Computed values

| crystal | system | theory | remark | ΔE_el for the reaction [eV] | Gibbs reaction energy at 200 °C, all gases at 1 bar each [eV] | Gibbs reaction energy at 300 °C, all gases at 1 bar each [eV] | Gibbs reaction energy at 400 °C, all gases at 1 bar each [eV] |
|---|---|---|---|---|---|---|---|
| reaction Rh(CH2CHCHCH2)Cp(g) + 47/2 O3(g) → Rh(s) + 9 CO2(g) + 47/2 O2(g) + 11/2 H2O(g) | - | optB88-vdW//rev-vdW-DF2 | this method missed its lab check, putting depositions too far uphill | -82.15 | -90.98 | -92.92 | -94.81 |
| reaction Co(tmeda)Cl2(g) + 6 SiH3Cl(g) → CoSi2(s) + tmeda(g) + 4 SiCl2(g) + 9 H2(g) | tmeda: tetramethylethylenediamine | RPBE//rev-vdW-DF2 | this method missed its lab check, putting depositions too far uphill | 3.00 | -1.57 | -2.40 | -3.25 |
| reaction RhH(PF3)4(g) + SiH3CH3(g) → RhSi(s) + 4 PF3(g) + 3/2 H2(g) + CH4(g) | - | RPBE//rev-vdW-DF2 | this method missed its lab check, putting depositions too far uphill | -0.37 | -3.60 | -4.21 | -4.82 |
| conversion of MoF5(g) + 5/4 SiH4(g) into Mo(s) + 5/4 SiF4(g) + 5/2 H2(g) | - | r2SCAN+rVV10//rev-vdW-DF2 | this method missed its lab check, putting depositions too far uphill | -6.07 | -6.59 | -6.69 | -6.79 |
| reaction Ni(CH2CHCH2)2(g) + AlI3(g) → NiAl(s) + 3 C2H2(g) + 1/2 H2(g) + 3 HI(g) | - | r2SCAN+rVV10//rev-vdW-DF2 | this method missed its lab check, putting depositions too far uphill | 8.16 | 4.43 | 3.78 | 3.13 |
| reaction Mo(N(CH3)2)4(g) + Si2H6(g) → MoSi2(s) + 4 HN(CH3)2(g) + H2(g) | - | rev-vdW-DF2 | this method missed its lab check, putting depositions too far uphill | -3.56 | -5.12 | -5.49 | -5.86 |
| reaction Ir(MeCp)(cod)(g) + 14 NH3(g) → Ir(s) + 14 HCN(g) + 47/2 H2(g) | cod: 1,5-cyclooctadiene | optB88-vdW//rev-vdW-DF2 | this method missed its lab check, putting depositions too far uphill | 28.58 | 8.48 | 5.42 | 2.31 |
| reaction 1/2 [NiCl2]2(g) + 5/4 Si2H6(g) → NiSi2(s) + 1/2 SiCl4(g) + 15/4 H2(g) | - | rev-vdW-DF2 | this method missed its lab check, putting depositions too far uphill | -4.04 | -5.06 | -5.25 | -5.44 |
| reaction RuH2(PF3)4(g) + 4 O3(g) → Ru(s) + 4 POF3(g) + H2(g) + 4 O2(g) | - | rev-vdW-DF2 | this method missed its lab check, putting depositions too far uphill | -14.20 | -16.72 | -17.24 | -17.74 |
| reaction 3 Ir(acac)3(g) + 7/2 H2(g) + 5 SiH4(g) → Ir3Si5(s) + 9 CH3CHCH2(g) + 9 CH2CO(g) + 9 H2O(g) | acac: acetylacetonate | rev-vdW-DF2 | this method missed its lab check, putting depositions too far uphill | 2.59 | -10.64 | -13.47 | -16.25 |
| reaction Ti(C6H6)2(g) + 3/2 [Al(N(CH3)2)3]2(g) → Al3Ti(s) + 2 C6H6(g) + 9 CH3NCH2(g) + 9/2 H2(g) | - | rev-vdW-DF2 | this method missed its lab check, putting depositions too far uphill | 14.39 | 3.12 | 1.13 | -0.88 |
| reaction Ni(CH2CHCH2)Cp(g) + 1/2 Si2H6(g) → NiSi(s) + 8/5 CpH(g) + 17/10 H2(g) | - | r2SCAN+rVV10//rev-vdW-DF2 | this method missed its lab check, putting depositions too far uphill | -1.30 | -2.37 | -2.57 | -2.77 |
| reaction Ir(acac)3(g) → Ir(s) + 27/4 C(s) + 3 CO2(g) + 21/4 CH4(g) | acac: acetylacetonate | rev-vdW-DF2 | this method missed its lab check, putting depositions too far uphill | -4.68 | -9.81 | -10.78 | -11.72 |
| the reaction Al(C2H5)3(g) → 1/4 Al4C3(s) + 3/2 C(s) + 15/4 CH4(g) | - | rev-vdW-DF2 | this method missed its lab check, putting depositions too far uphill | -2.50 | -4.00 | -4.27 | -4.53 |
| the reaction TiCpCl3(g) + 7/6 Si3H8(g) → TiSi2(s) + CpH(g) + 3/2 SiCl2(g) + 25/6 H2(g) | - | RPBE//rev-vdW-DF2 | this method missed its lab check, putting depositions too far uphill | 2.48 | -0.20 | -0.70 | -1.21 |
| the reaction 2 TiAl(s) + TiCl4(g) → TiAl2(s) + 2 TiCl2(s) | - | r2SCAN+rVV10//rev-vdW-DF2 | this method missed its lab check, putting depositions too far uphill | -1.97 | -0.75 | -0.51 | -0.28 |
| the reaction TiBr4(g) + 7/3 Al(CH3)2Cl(g) + 7/2 H2(g) → TiAl(s) + 4/3 AlBr3(g) + 14/3 CH4(g) + 7/3 HCl(g) | - | rev-vdW-DF2 | this method missed its lab check, putting depositions too far uphill | -0.27 | -0.31 | -0.40 | -0.46 |
| net deposition reaction WCl6 (g) + 5⁄3 Si3H8 (g) -> WSi2 (s) + 3 SiCl2 (g) + 20⁄3 H2 (g) | - | optB88-vdW//rev-vdW-DF2 | this method missed its lab check, putting depositions too far uphill | -0.33 | -4.76 | -5.59 | -6.43 |
| reaction 21 NiSi(s) + NiCp2(g) → 11 Ni2Si(s) + 10 SiC(s) + 5 H2(g) | - | RPBE//rev-vdW-DF2 | this method missed its lab check, putting depositions too far uphill | -2.12 | -4.80 | -5.16 | -5.50 |
| reaction 16 TiAl(s) + TiCpCl3(g) → 8 TiAl2(s) + 3/2 TiCl2(s) + 5/2 TiH2(s) + 5 TiC(s) | - | optB88-vdW//rev-vdW-DF2 | this method missed its lab check, putting depositions too far uphill | -12.17 | -10.86 | -10.49 | -10.13 |
| reaction 2 [Al(N(CH3)2)3]2(g) + TiCl4(g) → TiAl2(s) + 2 Al(N(CH3)2)Cl2(g) + 10 CH3NCH2(g) + 5 H2(g) | - | rev-vdW-DF2 | this method missed its lab check, putting depositions too far uphill | 17.37 | 4.87 | 2.66 | 0.44 |
| the reaction 5 Al(C2H5)3(g) + TaI5(g) → Ta(s) + 5 Al(C2H5)2I(g) + 5/2 C2H4(g) + 5/2 C2H6(g) | - | r2SCAN+rVV10//rev-vdW-DF2 | this method missed its lab check, putting depositions too far uphill | -1.81 | -4.60 | -5.16 | -5.70 |
| reaction Cu(acac)2(g) + 8 Al(CH3)2Cl(g) → CuAl2(s) + 2 Al(acac)(CH3)2(g) + 4 Al(CH3)Cl2(g) + 8 CH3(g) | acac: acetylacetonate | r2SCAN+rVV10//rev-vdW-DF2 | this method missed its lab check, putting depositions too far uphill | 7.97 | 4.55 | 3.97 | 3.40 |
| the reaction CoSi(s) + SiH4(g) → CoSi2(s) + 2 H2(g) | - | optB88-vdW//rev-vdW-DF2 | not checked against measurements | -0.32 | -0.84 | -0.93 | -1.04 |
| the reaction CoCp(CO)2(g) + 2 SiHCl3(g) + 1/2 H2(g) → CoSi(s) + SiCl4(g) + CpH(g) + 2 CO(g) + 2 HCl(g) | - | r2SCAN+rVV10//rev-vdW-DF2 | this method missed its lab check, putting depositions too far uphill | 2.23 | 0.57 | 0.24 | -0.08 |
| reaction 10/3 Al3Ti(s) + TiF4(g) → 13/3 TiAl2(s) + 4/3 AlF3(s) | - | rev-vdW-DF2 | this method missed its lab check, putting depositions too far uphill | -3.39 | -2.20 | -1.97 | -1.75 |
| reaction 9 Cu(dmap)2(g) + 22 Al(CH3)3(g) → Cu9Al4(s) + 18 Al(dmap)(CH3)2(g) + 30 CH3(g) | dmap: 1-dimethylamino-2-propoxide | rev-vdW-DF2 | this method missed its lab check, putting depositions too far uphill | 7.93 | -2.87 | -4.72 | -6.56 |
| reaction Pt(CH3)2(CO)2(g) + SiH4(g) → PtSi(s) + 2 CO(g) + 2 H2(g) + 2 CH3(g) | - | optB88-vdW//rev-vdW-DF2 | this method missed its lab check, putting depositions too far uphill | 2.66 | -0.17 | -0.68 | -1.20 |
| reaction Co(iPr-amd)2(g) + Al(CH3CH(CH2)CH3)3(g) → CoAl(s) + 3 CH3C(CH2)CH3(g) + 10/3 CH3CCH(g) + 2 CH3CN(g) + 2 HCN(g) + 47/6 H2(g) | iPr-amd: N,N'-diisopropylacetamidinate | RPBE//rev-vdW-DF2 | this method missed its lab check, putting depositions too far uphill | 11.76 | -2.27 | -4.68 | -7.11 |
| the reaction 69/4 Mo3Si(s) + Mo(C6H6)2(g) → 23/4 Mo5Si3(s) + 12 Mo2C(s) + 6 H2(g) | - | r2SCAN+rVV10//rev-vdW-DF2 | this method missed its lab check, putting depositions too far uphill | -2.80 | -7.38 | -8.02 | -8.68 |
| reaction Ta(CH3)3Cl2(g) + 6 SiH3Cl(g) → TaSi2(s) + 3 SiH2Cl2(g) + SiCl2(g) + 9/2 H2(g) + 3 CH4(g) | - | rev-vdW-DF2 | this method missed its lab check, putting depositions too far uphill | -3.11 | -5.20 | -5.63 | -6.07 |
| reaction Ni(CH2CHCH2)Cp(g) + 5 Al(CH3)3(g) → NiAl3(s) + 2 AlCp(g) + 13/2 C2H2(g) + 16 H2(g) | - | r2SCAN+rVV10//rev-vdW-DF2 | this method missed its lab check, putting depositions too far uphill | 23.97 | 11.20 | 9.16 | 7.09 |